When GaN (P6$_{3}$mc) (wurtzite, equibiaxial tensile strain in the (10$\bar{1}$0) plane, out-of-plane stress relaxed) is calculated with DFT (r2SCAN) (remark: on a k-mesh that may miss the band edges), the theoretical band gap (at 10% biaxial strain) is 0.64 eV and the theoretical band gap (at 12% biaxial strain) is 0.37 eV. When Si (Fd$\bar{3}$m) (relaxed [100] tensile loading at a fixed hydrostatic pressure of 8 GPa, with the pressurized crystal as the stress and strain reference) is calculated with DFT (r2SCAN) (remark: on a k-mesh that may miss the band edges), the theoretical band gap (at 0% tensile strain) is 0.66 eV, the theoretical band gap (at 1% tensile strain) is 0.59 eV, the theoretical band gap (at 2.5% tensile strain) is 0.49 eV, the theoretical band gap (at 5% tensile strain) is 0.33 eV, the theoretical band gap (at 7.5% tensile strain) is 0.17 eV and the theoretical band gap (at 10% tensile strain) is 0.02 eV. We ran hybrid DFT (HSE06) on the Σ37 (610)[001] symmetric tilt grain boundary in rock-salt MgO (remark: from thin grains and few k-points, so it can be tenths of an eV off) and found that its theoretical band gap is 5.09 eV, its highest occupied level relative to the bulk valence band maximum is 0.02 eV and its lowest empty level relative to the bulk conduction band minimum is -1.44 eV. We ran HSE06 on r2SCAN geometries on an ordered substitutional alloy with Ca occupying 1/8 of the Al sites in AlN (P6$_{3}$mc) (wurtzite structure, neutral Al7CaN8 cell of symmetry Cm, in shear on (10-10) along [-12-10], other stresses relaxed) (remark: the cell distorts with no load, and only one orientation of that was followed; on a coarse k-mesh that may miss the band edges) and found that its band gap (from the highest filled to the lowest empty level, so zero if the guest adds carriers, at r2SCAN's highest stress) is 1.28 eV. When C (Fd$\bar{3}$m) ([211] tensile deformation with full transverse and shear relaxation) is calculated with HSE06 on r2SCAN geometries (remark: on a coarse k-mesh that may miss the band edges), the band gap (at r2SCAN's highest stress) is 2.65 eV.